With DFT (r2SCAN), we obtain for a neutral Sn-site vacancy (V_Sn) (site 5 of 5) in ordered Sn0.3125Ge0.5625Si0.125 (space group #8) (cell size N_atoms = 48) a density of states within about 0.4 eV of the Fermi level of 0.164 states/eV per atom.